compound; case; method; remark; adsorbed-product state energy with respect to the isolated reactants [eV]; energy of the separated products relative to the separated reactants [eV]
amorphous HfO2 with 6.7 OH per nm²; "reaction O-H* + Hf(OiPr)4 → O-Hf(OiPr)3* + iPrOH (Hf(OiPr)4 = tetraisopropoxohafnium) at a full inhibitor layer of (dimethylamino)trimethylsilane (bound by SiMe3(NMe2) + H* → SiC3H9* + C2H7N; 2.5 per nm²), 1.19 nm² cell"; optB88-vdW//r²SCAN+rVV10; "not checked against measurements; a surface atom is drawn up, over an unknown barrier; one patch of a glass that a learned potential made"; -0.85; -0.06